Simulation summary

With r²SCAN, we obtain for interstitial O near the a-HfO2/a-In3GaZn2O8 interface (1.8 Å into the amorphous In3GaZn2O8 from interface 1, bonded to 1 Hf + 1 In + 1 O at charge +2, bonded to 2 Hf + 1 Zn at charge -2) (remark: one site in one model; shallow levels aren't counted; its depth differs with its charge) a stable charge state at the VBM of amorphous In3GaZn2O8 of 0.00 e and a q at EF = E_CBM of amorphous In3GaZn2O8 of -2 e. With HISS, we obtain for an O vacancy with added 2 H near the interface of amorphous Al2O3 on amorphous In3GaZn2O8 (0.4 Å into the amorphous In3GaZn2O8 from interface 1) (remark: one site in one model; shallow levels aren't counted; the passivant doesn't stay bonded at the defect) a stable charge state at the VBM of amorphous In3GaZn2O8 of 4 e and a q at EF = E_CBM of amorphous In3GaZn2O8 of 2 e.